Calculated properties

kesterite Ag2ZnSnTe4
functional: WC
remark: doubtful: it includes the strain energy of another functional's geometry
formation energy from the elements: -0.16 eV/atom

Ge3Ga3Sb3SeS2 (space group P31m, trigonal), uniaxial strain ∥ [11-20]: -1%
functional: HSE06+D3(BJ)
remark: without LO-TO splitting
top zone-centre optical mode: 315 1/cm